Calculated properties

HSE06 ΔSCF on r2SCAN+rVV10 geometries gives a surface Ge atom (bonded to 3 Ge, and to Mg of the adsorbate; 0.2 Å below the adsorbate-free surface's top heavy atom; one of 2 alike) beside the adsorbed product of the step MgCp2 → Mg(C5H5)* + C5H5* on bare Ge(100) slab with p(2×2) dimer buckling (at a coverage of 0.78/nm²) (remark: its lab check passed, but had no case like this; a 3p hole stands in for the 3d one; the product may have lower forms) a Ge 3d5/2 binding energy (referenced to the vacuum level of the adsorbate-free surface, calibrated to one measured line) of 33.27 eV and an EB(Ge 3d5/2) − EB(substrate Ge 3d5/2) of -0.55 eV.